crystal & symmetry & case & theory & result \\
\hline
C$_{4}$Si$_{2}$TaW & #156 & - & HISS & volume 11.6 Å³ per atom \\
Cu$_{3}$PtRh$_{2}$ & #38 & under +2.25% shear between [100] and [010] & r2SCAN+SOC & calculated band gap 0.00 eV \\